Task: estimate the DFT (LDA) result for a neutral tellurium vacancy (V_Te) (next to 3 Sb) in GeSb2Se2Te2 [R3m] (28-atom supercell, elemental reference states) (remark: doubtful: it includes the strain energy of another functional's geometry).
Answer: E_f 1.76 eV

Task: estimate the PET-MAD-S 1.6 (machine-learned potential) result for an alpha-elemental bismuth(0001) slab (d_slab = 15.3 Å).
Answer: surface energy per unit area 0.17 J m⁻²
Experimentally, Bi (phase not stated) has a mean surface energy of 0.55 J/m² (523 K).